DFT results

formula	case	theory	Bader charge of Te (ground state) [e]	change in the Bader charge of Te (from the perfect crystal) [e]
CdTe	point defect Cl_Te, charge +1, atom: Te with 4 Cd at 2.80 to 2.87 Å, 4.6 Å from the defect	r²SCAN	-0.59	0.01